DFT results

* Cu1 Ir3 Y4 (Im3̄m): PET-OMAD-S (machine-learned potential) shear modulus (Hill average) 35.55 GPa, Young's modulus (Hill average) 96.89 GPa, highest zone-centre vibration of the computed cell 199.5 cm⁻¹, energy of mixing from YIr and YCu in the Pm-3m structure -26.41 meV/atom, Poisson's ratio (Hill average) 0.363, longitudinal speed of sound in a polycrystal 3.946 km/s
* Hg4 S1 Se4 Zn1 (R3m): Stillinger-Weber (force field) shear modulus (Hill average) 20.94 GPa, Young's modulus (Hill average) 56.04 GPa, elastic constant C11 92.14 GPa, elastic constant C12 45.15 GPa, elastic constant C13 39.50 GPa, elastic constant C33 86.71 GPa
* Al1 Cu1 Ir2 (Fm3̄m): PET-OMat-S (machine-learned potential) shear modulus (Hill average) 91.66 GPa, Young's modulus (Hill average) 242.1 GPa, elastic constant C11 375.3 GPa, elastic constant C12 108.8 GPa, elastic constant C13 190.0 GPa, elastic constant C33 295.9 GPa
* Br4 Cl2 Cs1 In1 Zn1 (C2): GGA-PBEsol shear modulus (Hill average) 6.01 GPa, Young's modulus (Hill average) 16.02 GPa, highest zone-centre vibration of the computed cell 240.2 cm⁻¹, energy of mixing from CsZnInCl6 and CsZnInBr6 in the P312 structure 0.058 meV/atom, Poisson's ratio (Hill average) 0.334, longitudinal speed of sound in a polycrystal 2.522 km/s
* Al4 Lu1 Ti2 (I4/mmm): PET-OMAD-S (machine-learned potential) shear modulus (Hill average) 53.32 GPa, Young's modulus (Hill average) 133.4 GPa, elastic constant C11 159.5 GPa, elastic constant C12 73.00 GPa, elastic constant C13 59.30 GPa, elastic constant C33 115.8 GPa
* Ba2 Cl2 Hg1 O2 (C2/m): MACE-MPA-0+D3(BJ) (machine-learned potential) shear modulus (Hill average) 14.29 GPa, Young's modulus (Hill average) 38.21 GPa, Poisson's ratio (Hill average) 0.337, longitudinal speed of sound in a polycrystal 3.253 km/s, transverse speed of sound in a polycrystal 1.612 km/s, elastic Debye temperature 184.4 K
* Ag1 Pd1 Sr2 (P4/mmm): PET-OMAD-S (machine-learned potential) shear modulus (Hill average) 19.27 GPa, Young's modulus (Hill average) 49.64 GPa, elastic constant C11 65.46 GPa, elastic constant C12 26.43 GPa, elastic constant C13 26.02 GPa, elastic constant C33 63.62 GPa
* Li1 Sr1 (P4/mmm): PET-OMAD-S (machine-learned potential) shear modulus (Hill average) 7.63 GPa, Young's modulus (Hill average) 18.92 GPa, highest zone-centre vibration of the computed cell 231.8 cm⁻¹, Poisson's ratio (Hill average) 0.240, longitudinal speed of sound in a polycrystal 3.219 km/s, transverse speed of sound in a polycrystal 1.882 km/s
* Ru (Fm-3m): PET-OMAD-S (machine-learned potential) shear modulus (Hill average) 204.7 GPa, Young's modulus (Hill average) 508.0 GPa, energy relative to the hcp structure 117.8 meV/atom, Poisson's ratio (Hill average) 0.241, longitudinal speed of sound in a polycrystal 6.913 km/s, transverse speed of sound in a polycrystal 4.038 km/s [experiment: Ru (P63/mmc): shear modulus = 168.6 GPa; Ru (hcp, P63/mmc): Young's modulus = 414 GPa (293 K, static), Poisson's ratio = 0.25, longitudinal speed of sound = 6530 m/s, or 6.53 km/s (293 K), transverse speed of sound = 3740 m/s]
* Ca2 O3 Zn1 (Immm): rigid-ion Morse (force field) shear modulus (Hill average) 53.22 GPa, Young's modulus (Hill average) 138.7 GPa, Poisson's ratio (Hill average) 0.303, longitudinal speed of sound in a polycrystal 6.678 km/s, transverse speed of sound in a polycrystal 3.550 km/s, elastic Debye temperature 506.4 K
* Ge1 Li2 Te4 Zn1 (I4̄2m): GGA-PBEsol shear modulus (Hill average) 10.79 GPa, Young's modulus (Hill average) 29.01 GPa, elastic constant C11 44.58 GPa, elastic constant C12 31.45 GPa, elastic constant C13 22.56 GPa
* In2BNAs2 (Cm): PET-OMat-S (machine-learned potential) shear modulus (Hill average) 35.41 GPa, Young's modulus (Hill average) 92.20 GPa, Poisson's ratio (Hill average) 0.302, longitudinal speed of sound in a polycrystal 4.617 km/s, transverse speed of sound in a polycrystal 2.460 km/s, elastic Debye temperature 306.0 K
* Ir2CuNiAl4 (C222): PET-OMat-S (machine-learned potential) shear modulus (Hill average) 93.81 GPa, Young's modulus (Hill average) 239.4 GPa, Poisson's ratio (Hill average) 0.276, longitudinal speed of sound in a polycrystal 5.653 km/s, transverse speed of sound in a polycrystal 3.143 km/s, elastic Debye temperature 438.4 K
* Ca5 O6 Sr1 (C2/m): PET-OMat-S (machine-learned potential) shear modulus (Hill average) 68.61 GPa, Young's modulus (Hill average) 166.8 GPa, Poisson's ratio (Hill average) 0.216, longitudinal speed of sound in a polycrystal 7.251 km/s, transverse speed of sound in a polycrystal 4.365 km/s, elastic Debye temperature 585.9 K
* Au1 Ca1 Cu1 Sr1 (Amm2): PET-OMAD-S (machine-learned potential) shear modulus (Hill average) 18.90 GPa, Young's modulus (Hill average) 48.98 GPa, Poisson's ratio (Hill average) 0.296, longitudinal speed of sound in a polycrystal 3.223 km/s, transverse speed of sound in a polycrystal 1.735 km/s, elastic Debye temperature 195.5 K
* TaMoRu3Co3 (P4mm): SevenNet-0 (machine-learned potential) shear modulus (Hill average) 48.79 GPa, Young's modulus (Hill average) 137.2 GPa, elastic constant C11 282.3 GPa, elastic constant C12 213.5 GPa, elastic constant C13 227.2 GPa, elastic constant C33 299.5 GPa
* Ca2 La1 O6 Ta1 (C2/m): MACE-MPA-0 (machine-learned potential) shear modulus (Hill average) 50.47 GPa, Young's modulus (Hill average) 133.7 GPa, Poisson's ratio (Hill average) 0.325, longitudinal speed of sound in a polycrystal 5.879 km/s, transverse speed of sound in a polycrystal 2.995 km/s, elastic Debye temperature 408.4 K
* Al4 Ga1 N5 (R3̄m): PET-MAD-S 1.6 (machine-learned potential) shear modulus (Hill average) 189.1 GPa, Young's modulus (Hill average) 450.3 GPa, elastic constant C11 555.7 GPa, elastic constant C12 112.3 GPa, elastic constant C13 57.34 GPa, elastic constant C33 615.7 GPa
* Co1 Ge1 Mn1 Ti1 (F4̄3m): GAM shear modulus (Hill average) 144.7 GPa, Young's modulus (Hill average) 351.6 GPa, elastic constant C11 374.6 GPa, elastic constant C12 121.1 GPa, elastic constant C44 158.1 GPa, Poisson's ratio (Hill average) 0.215
* Al1 Ir1 Ru1 Ta1 (Pmmm): MACE-MPA-0 (machine-learned potential) shear modulus (Hill average) 89.00 GPa, Young's modulus (Hill average) 241.4 GPa, Poisson's ratio (Hill average) 0.356, longitudinal speed of sound in a polycrystal 5.343 km/s, transverse speed of sound in a polycrystal 2.525 km/s, elastic Debye temperature 343.7 K
* Ca1 Cu2 Sr1 (Fm3̄m): PET-MAD-S 1.6 (machine-learned potential) shear modulus (Hill average) 17.92 GPa, Young's modulus (Hill average) 46.17 GPa, elastic constant C11 61.97 GPa, elastic constant C12 23.58 GPa, elastic constant C44 17.11 GPa, Poisson's ratio (Hill average) 0.288
* As3 Cd2 K1 Mg2 (R3̄m): PET-OMat-S (machine-learned potential) shear modulus (Hill average) 20.90 GPa, Young's modulus (Hill average) 51.87 GPa, elastic constant C11 77.10 GPa, elastic constant C12 29.58 GPa, elastic constant C13 12.58 GPa, elastic constant C33 49.37 GPa
* Cu2 Zn1 Zr1 (Fm3̄m): PET-OMAD-S (machine-learned potential) shear modulus (Hill average) 33.92 GPa, Young's modulus (Hill average) 93.47 GPa, elastic constant C11 154.1 GPa, elastic constant C12 114.0 GPa, elastic constant C44 48.18 GPa, Poisson's ratio (Hill average) 0.378
* V2Pt3Zn (P4/mmm): SevenNet-l3i5 (machine-learned potential) shear modulus (Hill average) 70.76 GPa, Young's modulus (Hill average) 190.7 GPa, elastic constant C11 340.8 GPa, elastic constant C12 151.0 GPa, elastic constant C13 165.4 GPa, elastic constant C33 249.6 GPa